Computed values

[SevenNet-l3i5 (machine-learned potential)] Mg2Rh [Cmcm, No. 63], neutral interstitial O atom (O_i), 36-site supercell, μ_Mg at the Mg-rich limit: formation energy E_f = -2.4 eV
[r2SCAN meta-GGA] Sr4IrO6 [R-3c, No. 167], Cd incorporated on the Ir sublattice (Cd_Ir), sublattice concentration 1/4: ΔE_sub = 0.2 eV
[MS2] ScWN3 [P21/m] (remark: doubtful: it includes the strain energy of another functional's geometry): enthalpy of formation = -1.0 eV per atom
[r2SCAN meta-GGA] ordered Cd0.25Hg0.375Zn0.375S [P-4, No. 81], Bi incorporated on the Zn sublattice (Bi_Zn) (site 1 of 2), sublattice concentration 1/6: lattice parameter along the a axis = 5.787 Å, c lattice constant = 11.58 Å, average of the 4 shortest interatomic distances from the doping site = 2.703 Å, atomic volume change ΔΩ/Ω_0 = 4.400 %
[r2SCAN meta-GGA] Y2Pt2In3 [C2/m], neutral In-on-Pt antisite, 28-atom cell, from the pure elements: formation energy E_f = 1.9 eV
[r2SCAN meta-GGA] Rb2ZrBr6 [Fm-3m, No. 225]: computed bandgap = 3.1 eV
[B3LYP] tetragonal WO3 [P4/ncc, No. 130], Ce incorporated on the W sublattice (Ce_W), x_Ce = 25% (remark: doubtful): net μ_spin per cell = 2 Bohr magnetons
[HSE06+D3(BJ)] TiSnS3Se [Cm, No. 8], 2D sheet, layer count 2: computed bandgap = 0.4 eV
[HSE06 hybrid DFT] MgAu14Al [P4/mmm], In substituting for Au (site 4 of 5), 1 in 28 (remark: doubtful: the k-mesh, or the interpolation on it, may be too coarse): density of states within about 0.4 eV of the Fermi energy = 0.262 states/eV per atom
[DFT (PBEsol)] In3As2Sb [Cmc21], (110) surface, 8.6 Å film: ionisation energy = 4.9 eV
[r2SCAN+SOC] HfTi4NbN6 [Pm], Pb substituting for Ti (site 4 of 4), 1 in 8 (remark: doubtful: it includes the strain energy of another functional's geometry): ΔE_sub = 8.5 eV
[r2SCAN meta-GGA] Fe2Ni5 (110) [C2/c, No. 15], 8.0-Å-thick slab: magnetic moment per atom = 1.4 Bohr magnetons per atom
[r2SCAN meta-GGA] AgCrTe2 (11-20) [R-3m, No. 166], 5.9-Å-thick slab: density of states within about 0.2 eV of the Fermi energy = 0.235 states/eV per atom, spin polarization around the Fermi energy = 97.59 %, maximum local spin moment = 3.570 Bohr magnetons
[r2SCAN meta-GGA] NiAs-type NbS (11-20) [P6_3/mmc, No. 194], 6.5-Å-thick slab: ⟨d_NN⟩ = 2.424 Å, film thickness t from the outermost nuclear positions = 5.423 Å, minimum nearest-neighbour distance = 2.346 Å
[r2SCAN meta-GGA] ordered BiSbTe0.5Se2.5, 2D sheet (remark: doubtful): EA = 4.9 eV
[HISS] Fe2Pt2Pd5 (001) [C2/m, No. 12], 7.8-Å-thick slab: computed bandgap = 0.0 eV